First-principles data

Within r2SCAN, the recoil ejection of TiCl from the surface of TiN(100) with each replaced N exchanged for 3 Cl, 2.8 per nm², starting from the bare surface (Ti at z_top − 0.48 Å (z_top = highest atom), TiCl kicked as one unit along the outward normal with its shared ligands, bonded to the surface via 1 Ti-N, 3 Ti-Cl and 1 Cl-Ti, A = 0.71 nm², T = 0 K) is found to have an avg. Bader charge (bonded Cl neighbors, pre-kick) of -0.66 e, an avg. Bader charge (bonded N neighbors, pre-kick) of -1.85 e and an avg. Bader charge (bonded Ti neighbors, pre-kick) of 1.81 e.